vdW-DF-cx gives a neutral lanthanum vacancy defect in LaYCu$_2$O$_2$Te$_2$ (P4mm, tetragonal) (32 atoms per supercell, pure elements as reference) (remark: doubtful: it includes the strain energy of another functional's geometry) a defect formation energy of 6.78 eV.
WC predicts that FeSi-type PtAl has a DOS within ~0.4 eV of E$_F$ of 0.236 states/eV per atom.
N12 predicts that a neutral copper vacancy defect in La$_4$Cu$_4$O$_4$SSe$_3$ (P4mm, tetragonal) (32 atoms per supercell, pure elements as reference) (remark: doubtful: it includes the strain energy of another functional's geometry) has a defect formation energy of 0.46 eV.
PET-OMat-S (machine-learned potential) predicts that SrPb$_4$Se$_4$S (Immm, orthorhombic) has an atomic volume of 29.7 A^3/atom.